First-principles data

r2SCAN meta-GGA predicts that a dilute O solute in TaW3C4 (P-6m2) has a heat of solution of oxygen on the carbon sublattice of -3.93 eV, an E_sol(O_C) at the solubility limit of -0.01 eV and a ΔV per O-for-C substitution of -0.5 Å³.
r2SCAN meta-GGA predicts that trigonal Th2YKO6 (#164) has a ΔHf of -3.60 eV atom⁻¹.
r2SCAN meta-GGA predicts that monoclinic AgHf6C4S4 (#10) has a total magnetic moment per atom of 0.00 Bohr magnetons per atom.
r2SCAN meta-GGA predicts that HfPt6Ag (P4/mmm) has a B0 of 232 GPa.
HSE06 hybrid DFT gives cubic Au3Cu4PbO12 (#204) a total magnetic moment per atom of 0.05 Bohr magnetons per atom.
r2SCAN+U predicts that rhombohedral MnCaO2 (#166) has a B0 of 136 GPa.
r2SCAN+rVV10 predicts that orthorhombic PdBa2Si3 (#25) has a total magnetic moment per atom of 0.00 Bohr magnetons per atom.
r2SCAN meta-GGA gives monoclinic V2U2CuKO12 (#14) an atomic volume of 18.2 Å³/atom.
RPBE gives a (1 1 4)-oriented surface of tetragonal Ga3Cu12Ni (#123) (slab: large) a hydrogen adsorption energy calculated with the RPBE functional of -0.35 eV, a CH3 adsorption energy using the revised PBE functional of Hammer, Hansen and Nørskov of 1.07 eV and a ΔE(*H) − ΔE(*CH3) (GGA-RPBE) of -1.42 eV.
r2SCAN meta-GGA gives Ba4Lu2ScHO7I2 (I4mm) an ε∞ (r2SCAN) of 4.05.
HSE06 hybrid DFT predicts that Ca7Ge2S6 (R-3m) has a calculated band-gap energy of 1.34 eV.
r2SCAN meta-GGA gives cubic TcGa3Ba4O12 (#229) an atomic volume of 12.8 Å³/atom.
r2SCAN meta-GGA predicts that orthorhombic Ga2SrSeS3 (#70) has a total magnetic moment per atom of 0.00 Bohr magnetons per atom.
r2SCAN+rVV10, against HSE06's band edges predicts that a sulfur-on-chlorine substitution (SCl) in monoclinic HfAg2I2Cl4 (#13) has a dopant acceptor ionisation energy from the valence-band edge of 0.20 eV and an energy separation between the deepest defect level and the nearest band edge of 0.20 eV.
BEEF-vdW predicts that Ti3Os5Ge2 (R-3m) has a ΔHf of -0.43 eV atom⁻¹.
HSE06 hybrid DFT predicts that triclinic MoMgCa2O6 (#2) has a calculated band-gap energy of 3.69 eV.